Crystal  Symmetry  System  Theory  Result
AuSbS2  P-1  -  HSE06 hybrid DFT  calculated band gap 1.76 eV
LaMg₃Ni₂  C2/m  -  r2SCAN meta-GGA  field gradient Vzz (La) -3.46 ×10²¹ V/m²; field gradient's asymmetry (La) 0.56; quadrupole coupling size (La) 17.2 MHz; highest NQR line (La) 3.57 MHz
FeIr₂  Cm  -  r2SCAN meta-GGA  energy of formation -0.11 eV/atom
NbVRh₆  P4/mmm  -  r2SCAN meta-GGA  reflectance (450 nm) 69 %; reflectance (550 nm) 72 %; reflectance (633 nm) 69 %; reflectance (650 nm) 69 %
CaSn2GeTe4  P2/m  -  r²SCAN+rVV10  shear modulus 29.4 GPa; Young's modulus 73.0 GPa; Poisson ratio 0.24; density 5.82 g/cm³; hydrostatic bulk modulus 46.8 GPa; universal anisotropy index 2.2
In2PoSe2  I41md  -  HSE06 hybrid DFT  calculated least direct gap 1.81 eV; calculated band gap with spin-orbit coupling 1.40 eV; calculated least direct gap with spin-orbit coupling 1.42 eV
CsLiTlBr₃  P2₁/m  -  HSE06 hybrid DFT  calculated band gap 4.41 eV
NiTiS₂  Pnma  -  r2SCAN meta-GGA  energy of formation -1.19 eV/atom
Pt₆CuGa₂  P4₂/mnm  -  r2SCAN meta-GGA  absorption of a small sphere in water (400 to 700 nm) 17 μm²/μm³; absorption of a small sphere in water (700 to 1350 nm) 4.0 μm²/μm³
BaSrHgAs2  Cmc21  -  r²SCAN+rVV10  energy of formation -1.11 eV/atom
K₂NaSbF₆  P2₁/c  -  r2SCAN meta-GGA  mean Bader basin volume (K) 19.7 Å³; mean Bader basin volume (Na) 8.0 Å³; mean Bader basin volume (Sb) 15.2 Å³; mean Bader basin volume (F) 17.2 Å³
Sc₃Au  Pnma  -  r2SCAN meta-GGA  plasma frequency 1.05 eV; rms Fermi velocity 2.02 ×10⁵ m/s; resistivity times mean free path 97.2 ×10⁻¹⁶ Ω m²; lowest plasma frequency 0.92 eV; highest plasma frequency 1.24 eV; resistivity times mean free path along best axis 70.8 ×10⁻¹⁶ Ω m²
Li₂ThSb₂  P3̄m1  recoil-free γ-ray resonance absorption by antimony-121  r²SCAN+rVV10  isomer shift against InSb (Sb) 1.37 mm/s; quadrupole coupling (Sb) -0.51 mm/s; field gradient Vzz (Sb) 1.17 ×10²¹ V/m²; field gradient's asymmetry (Sb) 0.00
Yb₂Mn₁₂P₇  P6̄  -  r2SCAN meta-GGA  net moment 0.00 μB/atom
C₁₄H₁₈Cl₂N₂Pt  P2₁/c  -  r²SCAN+rVV10  mean electron mass 7.50 m_e
BaAcNpN₄  I4mm  -  r2SCAN meta-GGA  electron mass (in the ab plane) 19 m_e